DFT results

## ScTi5N6 (C2/m, #12)
r²SCAN results
ρ: 5.23 g/cm^3
formation energy ΔEcp relative to the most competing phases: 9 meV/atom
cohesive energy Ec: 6.66 eV per atom
electronic DOS g(EF): 0.36 per eV per atom

## NiPd4 (I4/mmm)
r²SCAN results
ρ: 11.36 g/cm^3
formation energy ΔEcp relative to the most competing phases: 2 meV/atom
cohesive energy Ec: 4.23 eV per atom
electronic DOS g(EF): 0.95 per eV per atom

## Li2VF6 (P42/mnm, #136)
r²SCAN+U results
ρ: 3.19 g/cm^3
formation energy ΔEcp relative to the most competing phases: -37 meV/atom

## (C4H4N2)(C2I2) (P-1, #2)
r²SCAN+rVV10 results
ρ: 2.81 g/cm^3
formation energy ΔEcp relative to the most competing phases: 530 meV/atom
cohesive energy Ec: 4.55 eV per atom

## SrH(OH) (P4/nmm)
r²SCAN results
ρ: 3.83 g/cm^3
formation energy ΔEcp relative to the most competing phases: 0 meV/atom
cohesive energy Ec: 3.81 eV per atom

## high-barium disilicate
r²SCAN results
ρ: 3.72 g/cm^3
formation energy ΔEcp relative to the most competing phases: -3 meV/atom
cohesive energy Ec: 6.37 eV per atom
experiment: BaSi2O5 (phase not stated): density 3.7 g/cm³ (orthorhombic)

## Y2Rh3Ge5 (Ibam, #72)
r²SCAN results
ρ: 7.96 g/cm^3
cohesive energy Ec: 5.23 eV per atom
electronic DOS g(EF): 0.46 per eV per atom

## SbSiSe (C2/m, #12)
r²SCAN+rVV10 results
ρ: 4.56 g/cm^3
formation energy ΔEcp relative to the most competing phases: 96 meV/atom
cohesive energy Ec: 3.59 eV per atom

## CaCu3Sn4O12 (Im-3, #204)
r²SCAN+U+rVV10 results
ρ: 6.67 g/cm^3
formation energy ΔEcp relative to the most competing phases: 15 meV/atom

## MgCr2B2 (I4/mmm, #139)
r²SCAN results
ρ: 4.42 g/cm^3
formation energy ΔEcp relative to the most competing phases: 386 meV/atom
cohesive energy Ec: 4.17 eV per atom
electronic DOS g(EF): 0.46 per eV per atom

## theta-CuAl2 (I4/mcm)
r²SCAN results
ρ: 4.53 g/cm^3
formation energy ΔEcp relative to the most competing phases: 49 meV/atom
cohesive energy Ec: 3.86 eV per atom
electronic DOS g(EF): 0.32 per eV per atom
experiment: density 4.36 g/cm³ (θ)

## ordered Mg0.25Cd0.25Zn0.5Te (I-4, #82)
r²SCAN results
ρ: 5.14 g/cm^3
formation energy ΔEcp relative to the most competing phases: 10 meV/atom
cohesive energy Ec: 2.53 eV per atom